Computed values

Compound, Symmetry, Method, Result
RbFeNbS₃, "P2₁/m, no. 11", DFT (r2SCAN), field gradient Vzz (Nb) -2.97 ×10²¹ V/m²; field gradient's asymmetry (Nb) 0.05; quadrupole coupling size (Nb) 22.9 MHz; highest NQR line (Nb) 3.82 MHz
ordered Hf₁.₅Ti₀.₅N, "Amm2, no. 38", DFT (r2SCAN), mean Bader basin volume (Hf) 17.3 Å³; mean Bader basin volume (Ti) 12.0 Å³; mean Bader basin volume (N) 11.9 Å³